DFT results

[RPBE + transition-state theory with r2SCAN vibrations] RhSi (space group #62), Rh self-interstitial (Rh(i)) (remark: the same calculation in r2SCAN missed its lab check on diffusion in compounds): log10 Dd ∥ b (defect diffusivity in cm²/s, T = 300 °C) = -10.4
[r2SCAN meta-GGA] Co at the Σ9 (111)/(-1-15)[1-10] asymmetric tilt grain boundary in fcc Cu, substituted for Cu, areal solute concentration 1.0 atoms/nm² (remark: a lower structure may exist; the solute's site lies off the boundary plane): nearest-neighbour Co–Cu spacing (minimum) = 2.43 Å, expansion normal to the boundary relative to the clean boundary = 0.01 Å
[HSE06 + Boltzmann transport with a constant relaxation time] YPdGe (space group Imm2), r2SCAN structure, axes a < c < b (remark: the same calculation in r2SCAN missed its lab check on Hall coefficients for a constant mean free path; so anisotropic that a polycrystal's value can lie far from the mean): 295 K ordinary Hall coeff. (low field, B along a, − for electrons, + for holes) = 6.87 ×10⁻¹⁰ m³/C, 295 K ordinary Hall coeff. (low field, B along b, − for electrons, + for holes) = 14.5 ×10⁻¹⁰ m³/C, low-field ordinary Hall coefficient RH at 295 K for B ∥ c = 10.2 ×10⁻¹⁰ m³/C, orientation-averaged normal Hall coefficient at 295 K (low field, negative for n-type conduction) = 10.5 ×10⁻¹⁰ m³/C
[RPBE at r2SCAN's lattice] monoclinic HfO2 (space group #14), C–H defect pair (C(O)–H(i)), charge +1, at a 3-fold site of O, C1 symmetry, local vibrational mode: the 3rd highest of 3, an asymmetric O-C-Hf stretch (remark: its lab check passed, but had no case like this; may lie within the host's longitudinal optical band): harmonic vibrational frequency = 835 cm^-1
[optB88-vdW//r2SCAN+rVV10] Cu2O(100) with a bridging OH density of 5.6 nm⁻², as a model of the native oxide on Cu, reaction O-H* + Hf(OiPr)4 → O-Hf(OiPr)3* + iPrOH (Hf(OiPr)4 = tetraisopropoxohafnium), surface cell area 1.43 nm² (remark: r2SCAN+rVV10 missed its lab check on barriers; crowded by its periodic images; includes a rearrangement of the surface): transition-state energy relative to the adsorbed state = 0.15 eV
[HSE06 ΔSCF on r2SCAN geometries] low-density amorphous structure of InGaZnO4 at 4.75 grams per cubic centimetre, metal atom (of those within 4 Å) whose 1s level changes most at an O vacancy (charge +2) (remark: not checked against measurements; a learned potential made the glass; some sites aren't minima in HSE06; some sites include a lasting rearrangement of the glass): site-to-site variation (1σ) in the In 3d core-level shift across the 12 sites where the atom in question is In = 0.32 eV
[r2SCAN+rVV10] SiO2(0001) α-quartz slab, initially clean with siloxane termination, following replacement of oxygen by fluorine (2.8 O nm⁻², 2 F for each), 1.44 nm² supercell (remark: a rebuilt layer, which a real surface needn't reach): mean Bader charge before modification of surface Si bonded to 1 F of the added atoms = 3.35 e, ⟨q_Bader⟩ after modification, surface Si coordinated by 1 added F = 3.37 e, avg. Si-O back bond length, surface before modification, intact bonds, surface Si with 1 added F = 1.610 Å, post-modification average Si–O back-bond distance (unbroken bonds) at surface Si sites with 1 added F = 1.608 Å
[r2SCAN meta-GGA] amorphous oxide of In and Zn in the atomic ratio 2:1, Zn atom (bonded to 5 O at 1.98 to 2.17 Å), melt-quench model no. 1, without defects (remark: such values missed their lab check; a learned potential made the glass): nuclear quadrupole coupling constant C_Q of ⁶⁷Zn = 25.9 MHz, asymmetry parameter of the nuclear quadrupole interaction = 0.14